Compound  Space group  Case  Functional  Remark  Result
a free-standing (011) film of 8 cation layers cut from polar orthorhombic (Pca21) Hf0.5Zr0.5O2  -  polar axis c, Hf and Zr in alternate planes, with 1 × (O replaced by NH) on each face per 37 Å² cell, faces named by its polarization as cut  one-shot HSE06 on r²SCAN+rVV10 orbitals and geometries  not checked against measurements; the film left that phase as it relaxed, and what it became depends on the search; rough, as the bare film leaves this phase  energy change from the bare film (per O replaced by NH, taking up NH3 and giving off H2O, negative if favorable) 1.149 eV
Co at the Σ5 (310)[001] symmetric tilt grain boundary of Cu (fcc)  -  substitutional (Cu replaced), solute loading 2.47 atoms per nm²  LDA + Landauer transport  the same calculation in r2SCAN missed its lab check on pure metals' clean boundaries; the functionals differ widely on the added resistance; what a magnetic solute adds depends strongly on the functional; may not be converged  specific resistance added to the clean boundary's 0.187 fΩ m²; specific resistance 0.336 fΩ m²; mean electron reflection probability 27.8 %; Landauer conductance per area 0.8286 ×10¹⁵ S/m²
reaction NbCp(CO)2* → Nb(CO)2* + (Cp)* on Si-terminated NbSi2(10-12)  -  -  rev-vdW-DF2  this method puts whole depositions too far uphill  reaction energy (each species adsorbed separately) 1.07 eV
indium gallium zinc oxide (ZnInGaO4)  R3m  substitutional magnesium on the gallium site (MgGa), ordered structure, -1 charge state, defect concentration 1×10²⁰ cm⁻³, electron-phonon scattering neglected  PBEsol (partly with r²SCAN force constants) + T-matrix and Boltzmann transport  the same calculation in r2SCAN missed its lab check on dopants that give free carriers; the defect's scattering is probably a little low; the real, disordered material conducts heat much less well  lattice thermal conductivity at 300 K (perpendicular to c) 24.4 W/(m K); lattice thermal conductivity at 300 K (along c) 18.1 W/(m K)
surface-hydroxylated m-HfO2(-111) (2.3 OH_t and 2.3 OH_br per nm²)  -  Cl atom (in Cl3Si; bonded to Si, and to Hf of the surface; one of 2 alike) of reacted SiCl4 (split into Cl3Si (on Hf and O) and Cl (on Hf)), adsorbed at a surface density of 0.76 × 10¹⁴ per cm²  PBEsol ΔSCF on r²SCAN+rVV10 geometries  its lab check passed, but had no case like this; other products may be lower  core-level Cl 2p3/2 binding energy (from the vacuum level of the adsorbate-free surface, calibrated to one measured line) 204.73 eV
the aqueous equilibrium [TiO(H2O)5]²⁺ + H4SiO4 ⇌ [Ti(H3SiO4)(OH)(H2O)4]²⁺ + H2O  -  ligand, in any protonation state: silicate  PBE0-D3(BJ)/SMD//B3LYP-D4 with no outer waters  not checked against measurements, and ωB97M-V/SMD's mean absolute error on binding constants is 8.1 log units  log10 of the equilibrium constant at 25 °C 1.0
HfSn  P213  crystal structure from r2SCAN  HSE06 + Boltzmann transport with a constant mean free path  the same calculation in r2SCAN missed its lab check; the lattice has imaginary phonons at 295 K in one or more functionals  apparent carrier density from the size of the mean Hall coefficient at 295 K 3.02 ×10²² cm⁻³; Hall mobility at 295 K per nm of mean free path 1.31 cm²/(V s)
otherwise passivated Si(110):H surface  -  reaction SiH2CH3* + H* → SiH2* + CH4(g) (elimination from an adsorbed fragment; the group's CH3 leaves with the other site's H) at two bonded surface atoms (Si-SiH2CH3 and Si-H), simulation cell of area 1.25 nm²  r²SCAN+rVV10  not checked against measurements  activation barrier 2.87 eV
amorphous In-Ga-Zn oxide (In:Ga:Zn = 1:1:2)  -  Zn atom (neighbours O at 1.92, 2.12 and 2.13 Å; H at 1.72 Å; nearest metal Zn at 2.97 Å; 1.72 Å from the defect) at an O vacancy holding one H (charge -1; as H on metal; the missing O was bonded to 2 In and 2 Zn; nearest metals In at 1.7 Å, Zn at 1.9 Å, Zn at 2.0 Å, Zn at 2.6 Å and Zn at 3.3 Å)  LAK ΔSCF on r²SCAN geometries  not checked against measurements; a learned potential made the glass; it may ionize in a larger cell; metals trap two of the electrons, and in HSE06 such forms are almost never as stable as charge +1; includes a lasting rearrangement of the glass; without the cell's charged background, about 0.2 eV higher per unit of positive charge  core-level Zn 2p binding-energy shift (relative to its element's mean in the defect-free film) -0.14 eV
the reaction Mo(C2H5)Cp2Cl* → MoCp2Cl* + C2H5* on Mo(110)  -  -  RPBE//rev-vdW-DF2  this method puts whole depositions too far uphill  reaction energy (each species adsorbed separately) -0.66 eV
Hf vacancy on Si-terminated C49 HfSi2(021)  -  ideal bulk-truncated surface  r2SCAN  not checked against measurements; its lowest form is Si vacancy plus Hf vacancy plus Si adatom; a lower form of the defect may exist; another, rearranged cut of this plane is lower; this ideal face wouldn't be stable in equilibrium  effective formation energy (against the bulk, stoichiometric crystal at 300 °C) 0.98 eV
4H-silicon carbide  -  substitutional titanium on the silicon site (TiSi), Si(k) site, total magnetization 0 μ_B (q = 0) and 1 μ_B (q = -1)  r2SCAN  one charge would lose its carrier to a band; such energies were too low in their lab check  vertical photoionization energy (electron release from charge -1) 0.22 eV; vertical emission energy if radiative (hole capture at charge -1) 2.39 eV
GaN(0001), with three F for every four top Ga atoms  -  etch step *GaF + HF(g) → *GaF-F + H (on 1 N) (HF splitting its H-F bond), one N at the site coordinated before the step to Ga at 1.95, 1.95, 1.95 and 1.97 Å, 1.05 nm² simulation cell  HSE06-D3(BJ)//r²SCAN+rVV10  not checked against measurements; a higher saddle may lie on the way; a lower path may exist; the polar slab has an unscreened field; the saddle covers only a later part of the step; the saddle covers only part of the step  reverse barrier 0.70 eV
2H-MoS2  P63/mmc  Ti on Mo's site  DD-RSH-CAM  this method missed its lab check on levels  zero phonon line (hole capture at charge -2) 0.84 eV; relaxation energy (hole capture at charge -2) 0.02 eV; emission peak if radiative (hole capture at charge -2) 0.82 eV; emission width at 300 K (hole capture at charge -2) 0.07 eV
intermediate of the gas-phase ligand exchange BCl3 + Al(N(CH3)2)3 → BCl2N(CH3)2 + Al(N(CH3)2)2Cl  -  singlet, with both the reactant and the product bonds  r²SCAN-D4//ωB97X-D3(BJ)  not checked against measurements  enthalpy at 298 K relative to the separated reactants -162.7 kJ/mol
zinc blende AlN with Li on 16.7% of the cation sites and V on 16.7% of the cation sites  -  stress-free, one quasi-random Al32Li8V8N48 cell  LDA  not checked against measurements; an electronic state is unsure  lattice constant a 4.370 Å
amorphous In-Ga-Zn oxide (In:Ga:Zn = 2:1:1)  -  In atom (with a share of the trapped electrons; neighbours O at 2.12, 2.20, 2.27, 2.31 and 2.48 Å; nearest metal In at 2.91 Å; 4.33 Å from the defect) at interstitial H (charge -1; as a hydroxyl; nearest metals Zn at 2.1 Å, Zn at 2.3 Å, Ga at 2.3 Å, In at 2.7 Å and In at 3.0 Å)  HSE06 on r²SCAN geometries  such values missed their lab check, which had only other elements; a learned potential made the glass; it may ionize in a larger cell; metals trap two of the electrons, and in HSE06 such forms are almost never as stable as charge +1  quadrupole coupling C_Q of ¹¹⁵In -223 MHz; field-gradient asymmetry η 0.28
hydroxylated α-cristobalite SiO2(101) (single silanols, 4.9 OH/nm²)  -  C atom (in C6H17HfN2Se; bonded to 2 H, N and C; one of 2 alike) of the adsorbed product of the step O-Hf(NEtMe)3* + H2Se → O-Hf(NEtMe)2(SeH)* + HNEtMe (earlier: Hf(NEtMe)4 binds at O-H and loses NEtMe as HNEtMe), adsorbed at a surface density of 0.61 × 10¹⁴ per cm²  PBEsol ΔSCF on r²SCAN+rVV10 geometries  not checked against measurements; the product may have lower forms  core-level C 1s binding-energy shift (relative to C bonded to 2 H, N and C in gaseous Hf(NEtMe)4) -0.29 eV
gas-phase dissociative ionization e⁻ + CoMe2 → CoMe⁺ + CH3 + 2 e⁻  -  -  B2GP-PLYP-D3(BJ)//ωB97X-D3(BJ)  not checked against measurements  thermochemical threshold energy at 0 K 9.59 eV
CH3CH(CH3)N* → CH3C(CH3)N* + H* on Ni/Si-terminated NiSi(111)  -  -  harmonic transition-state theory on RPBE//rev-vdW-DF2  -  log10 of the forward rate constant in s⁻¹ (200 °C) 8.1; log10 of the forward rate constant in s⁻¹ (300 °C) 8.9; log10 of the forward rate constant in s⁻¹ (400 °C) 9.5; log10 of the backward rate constant in s⁻¹ (300 °C, per site at unit coverages) 8.8
the gas-phase dissociative electron attachment e⁻ + CH2FCHF → CH2FCH⁻ (as loosely held pieces) + F  -  parent molecule: 1,2-difluoroethyl radical  ωB97M-V//ωB97X-D3(BJ)  not checked against measurements  thermochemical threshold energy at 0 K 3.24 eV
gas-phase dissociative electron attachment e⁻ + InCl(OMe) → In(OMe)⁻ + Cl  -  -  r²SCAN-D4//ωB97X-D3(BJ)  not checked against measurements  thermochemical threshold energy at 0 K 1.95 eV
CCHCHCCCHC* on Ir(211)  -  -  rev-vdW-DF2  -  net Bader charge on the adsorbate -0.80 e; work function change on adsorption (one adsorbate per 1.09 nm²) -0.83 eV; highest harmonic wavenumber of the adsorbate 3101 cm-1
scission of a ring bond in cyclo[CCCCH(O)CH]*, yielding CCHCH(O)CC*, on Ru(10-15)  -  -  RPBE//rev-vdW-DF2  -  activation barrier from the adsorbed reactant 0.77 eV